Crystal, Space group, Functional, Remark, Result, observed
CsScO2, I-42d, r2SCAN meta-GGA, -, calculated least direct gap 4.49 eV, -
GeSi2Se6, C2/c, HSE06 hybrid DFT, -, calculated least direct gap 2.08 eV; calculated band gap with spin-orbit coupling 2.09 eV, -
RbDyCdBr6, P-31c, HSE06 hybrid DFT, 4f levels left out, calculated least direct gap 4.67 eV, -
KPaTeO6, P-31c, HSE06 hybrid DFT, -, calculated least direct gap 4.53 eV; calculated band gap with spin-orbit coupling 4.33 eV; calculated least direct gap with spin-orbit coupling 4.46 eV, -
Na2MoO2F4, P21/c, HSE06 hybrid DFT, -, calculated least direct gap 5.28 eV; calculated band gap with spin-orbit coupling 5.25 eV, -
IrP2O7, P-1, HSE06 hybrid DFT, -, calculated least direct gap 1.83 eV, -
CaHAt2, P-1, r2SCAN+rVV10, -, calculated least direct gap 3.88 eV; calculated band gap with spin-orbit coupling 2.94 eV; calculated least direct gap with spin-orbit coupling 2.98 eV, -
Tl3La2BiTe6, C2/m, r2SCAN+rVV10, -, calculated least direct gap 1.43 eV; calculated band gap with spin-orbit coupling 0.25 eV, -
Li3Ca2PtO6, C2/m, HSE06 hybrid DFT, -, calculated least direct gap 1.14 eV, -
Cs2GaVCl6, Fm-3m, HSE06 hybrid DFT, -, calculated least direct gap 2.07 eV, -
Rb2CaCdCl6, Fm-3m, HSE06 hybrid DFT, -, calculated least direct gap 5.69 eV; calculated band gap with spin-orbit coupling 5.67 eV, -
RbGaBiH, P3m1, r2SCAN+rVV10, -, calculated least direct gap 0.12 eV; calculated band gap with spin-orbit coupling 0.00 eV, -
Cu2Au2Se7, P-1, HSE06 hybrid DFT, -, calculated least direct gap 1.11 eV; calculated band gap with spin-orbit coupling 0.81 eV; calculated least direct gap with spin-orbit coupling 1.13 eV, -
BaGa3Cr9O19, P63mc, HSE06 hybrid DFT, -, calculated least direct gap 3.68 eV, -
Zn4TeSe3, P-43m, HSE06 hybrid DFT, -, calculated least direct gap 2.13 eV; calculated band gap with spin-orbit coupling 1.93 eV; calculated least direct gap with spin-orbit coupling 1.93 eV, -
C9H8S3, P212121, HSE06 hybrid DFT, -, calculated least direct gap 3.33 eV; calculated band gap with spin-orbit coupling 3.32 eV, -
K5Mo4O14F, C2/c, HSE06 hybrid DFT, -, calculated least direct gap 5.28 eV; calculated band gap with spin-orbit coupling 5.26 eV, -
WO3, Pbcm, HSE06 hybrid DFT, -, calculated least direct gap 2.58 eV; calculated band gap with spin-orbit coupling 2.48 eV; calculated least direct gap with spin-orbit coupling 2.48 eV, "WO3 (P21/c): smallest direct gap 3.5 eV (direct optical gap, photoelectrochemical), band gap 2.8 eV (n-type)"
RbVO(SO4)2, P212121, HSE06 hybrid DFT, -, calculated least direct gap 3.22 eV; calculated band gap with spin-orbit coupling 3.22 eV, -
KBa4Sb3O, I4/mcm, HSE06 hybrid DFT, -, calculated least direct gap 1.70 eV; calculated band gap with spin-orbit coupling 1.59 eV; calculated least direct gap with spin-orbit coupling 1.66 eV, -
Bi2InSe4Cl, C2/m, r2SCAN+rVV10, -, calculated least direct gap 1.65 eV; calculated band gap with spin-orbit coupling 1.17 eV, -
rhombohedral Bi2Te3, R-3m, HSE06 hybrid DFT, -, calculated least direct gap 0.86 eV; calculated band gap with spin-orbit coupling 0.09 eV; calculated least direct gap with spin-orbit coupling 0.19 eV, "smallest direct gap 0.18 eV, band gap 0.15 eV (300 K)"
CoV2O6, C2/c, HSE06 hybrid DFT, -, calculated least direct gap 3.27 eV, -
MgZrMoO6, P42nm, HSE06 hybrid DFT, -, calculated least direct gap 3.03 eV; calculated band gap with spin-orbit coupling 3.03 eV, -
SrCdSbBr, R-3m, HSE06 hybrid DFT, -, calculated least direct gap 1.01 eV; calculated band gap with spin-orbit coupling 0.77 eV; calculated least direct gap with spin-orbit coupling 0.79 eV, -
RbAgZrTe2S, P21/m, HSE06 hybrid DFT, -, calculated least direct gap 0.68 eV; calculated band gap with spin-orbit coupling 0.52 eV; calculated least direct gap with spin-orbit coupling 0.64 eV, -
Sr3ReH7, P63/mmc, r2SCAN meta-GGA, -, calculated least direct gap 1.13 eV; calculated band gap with spin-orbit coupling 0.85 eV, -
CsTiS2, Ama2, HSE06 hybrid DFT, -, calculated least direct gap 2.02 eV, -
MnSnGeCl6, P-31c, HSE06 hybrid DFT, -, calculated least direct gap 3.29 eV; calculated band gap with spin-orbit coupling 3.12 eV, -
AgV2(PO4)(P2O7), C2/c, HSE06 hybrid DFT, -, calculated least direct gap 2.89 eV, -
K3TaPoSe3, R3m, HSE06 hybrid DFT, -, calculated least direct gap 2.63 eV; calculated band gap with spin-orbit coupling 2.17 eV; calculated least direct gap with spin-orbit coupling 2.17 eV, -
Cu2MnSiTe4, I-42m, HSE06 hybrid DFT, -, calculated least direct gap 1.52 eV; calculated band gap with spin-orbit coupling 1.34 eV, -